Calculated properties

hydroxylated monoclinic HfO2(-111) slab with a terminal OH density of 2.3 nm⁻² and a bridging OH density of 2.3 nm⁻², reaction Ru(tmm)(CO)3 → Ru(tmm)(CO)2* + CO (Ru(tmm)(CO)3 = tricarbonyl(trimethylenemethane)ruthenium), supercell area of 1.31 nm² / r²SCAN+rVV10 (remark: not checked against measurements) / reaction energy from the separated reactants to the adsorbed products 0.20 eV / ΔE_r for non-interacting reactants going to non-interacting products 0.45 eV / desorption energy of the gaseous by-product 0.25 eV
clean (100) surface of copper, reaction [C6H6N]* + Ru(EtCp)2 → EtCp* + [C6H6N]Ru(EtCp) (Ru(EtCp)2 = bis(ethylcyclopentadienyl)ruthenium) at a full inhibitor layer of aniline (bound by aniline → C6H6N* + ½ H2; 3.9 per nm²), supercell area of 1.01 nm² / optB88-vdW//r²SCAN+rVV10 (remark: not checked against measurements; a higher saddle may lie on the way; a surface atom is drawn up, over an unknown barrier; an inhibitor lifts off the surface, over an unknown barrier; from a constrained structure, not a true saddle; the true top may be higher) / ΔE‡ relative to the separated reactants 2.91 eV
clean TiN(100), reaction Mo(cht)(CO)3 → Mo(cht)(CO)2* + CO* (Mo(cht)(CO)3 = tricarbonyl(cycloheptatriene)molybdenum) at a full inhibitor layer of aniline (bound by aniline → C6H6N* + ½ H2; 4.5 per nm²), cell footprint 1.78 nm², gas pressure set to 10 Pa / transition-state theory on optB88-vdW//r²SCAN+rVV10 (remark: not checked against measurements; from a constrained structure, not a true saddle; the final products' energy is unknown; the inhibitors move aside, over an unknown barrier; with estimated vibrations) / log10 of net reaction events per site per second at 150 °C, disregarding competing reactions -53.0 / log10 of net reaction events per site per second at 250 °C, disregarding competing reactions -43.5 / log10 of net reaction events per site per second at 350 °C, disregarding competing reactions -37.0
clean (110) surface of tungsten, reaction WOCl4 → WOCl3* + Cl* at a full inhibitor layer of aniline (bound by aniline → C6H6N* + ½ H2; 2.7 per nm²), cell footprint 1.48 nm², gas pressure set to 10 Pa / transition-state theory on rev-vdW-DF2//r²SCAN+rVV10 (remark: not checked against measurements; each molecule is taken to wait as the bound ion; from a constrained structure, not a true saddle; the adsorbed precursor is ionized, so this holds only at about one per cell; the product can fall back, so it assumes a further step that takes 1 s; with estimated vibrations) / log10 of net reaction events per site per second at 250 °C, disregarding competing reactions 0.3 / log10 of net reaction events per site per second at 400 °C, disregarding competing reactions -1.5 / log10 of net reaction events per site per second at 550 °C, disregarding competing reactions -3.7